## sodium barium palladium hydride (NaBaPdH3) in P63/mmc
DFT-r2SCAN results
remark: with a line 81% as strong at 1398 cm⁻¹
frequency of the strongest infrared line: 278 cm⁻¹

## double perovskite Ba2NaIO6
DFT-r2SCAN results
remark: with a line 90% as strong at 411 cm⁻¹
frequency of the strongest infrared line: 674 cm⁻¹

## Li2Ca2(CO3)3 in Amm2
DFT-r2SCAN results
remark: with a line 96% as strong at 1501 cm⁻¹
frequency of the strongest infrared line: 1437 cm⁻¹